{"compound": "V_O–S complex near the a-SiO₂/a-InGaZnO₄ interface, model 2", "system": "1.3 Å deep in a-InGaZnO₄, measured from interface 2", "method": "HSE06", "remark": "one site in one model; its depth differs with its charge", "net spin moment of the cell at charge +2 [Bohr magnetons]": 0.00, "d(S–O), shortest bond of the S atom, q = +2 [Å]": 1.666, "partial charge of the sulfur atom from intrinsic atomic orbitals, charge state +2 [e]": 0.20}
{"compound": "an O vacancy with added N near the interface of amorphous Al2O3 on amorphous InGaZnO4", "system": "2.0 Å into the amorphous Al2O3 from interface 2", "method": "HSE06", "remark": "one site in one model; its depth differs with its charge", "net spin moment of the cell at charge +2 [Bohr magnetons]": 1, "d(N–O), shortest bond of the N atom, q = +2 [Å]": 1.406, "partial charge of the nitrogen atom from intrinsic atomic orbitals, charge state +2 [e]": -0.29, "largest local magnetic moment by Hirshfeld analysis, on N, charge state +2 [Bohr magnetons]": 0.69}
{"compound": "C_Si defect near the polar-face SiO₂/4H-SiC interface", "system": "interface 2: SiO₂ on C-face 4H-SiC(0001̄), depth in SiC: 6.4 Å, nearest neighbors of site: 4 C", "method": "HSE06", "remark": "one site in one model", "net spin moment of the cell at charge 0 [Bohr magnetons]": 0.00, "shortest bond distance from the C atom, to a neighboring C, charge state 0 [Å]": 1.655, "partial charge of the carbon atom from intrinsic atomic orbitals, charge state 0 [e]": 0.10}
{"compound": "a regular Si-Si bond near the interface of nitrided SiO2 on Si(001)", "system": "1.2 Å into the Si from interface 1, at a site bonded to 1 N + 3 Si", "method": "HSE06", "remark": "one site in one model", "net spin moment of the cell at charge 0 [Bohr magnetons]": 0.00, "shortest Si-Si distance across the vacancy in charge state 0 [Å]": 2.51}